PbThP2O8 [No. 2] by DFT (r2SCAN) -> electron DOS mass mde 25 mₑ, effective density of states in the conduction band at 300 K 3.1e+21 per cm³, gap to the next-higher conduction band 0.00 eV, hole effective mass 3.0 mₑ, density of states effective mass of holes 4.8 mₑ, effective valence band density of states (300 K) 2.7e+20 per cm³
HfPd2Zn [P4/mmm] by DFT (r2SCAN) -> hyperbolic bandwidth 0.00 eV, ⟨ε2^inter⟩ (800–2500 nm) 31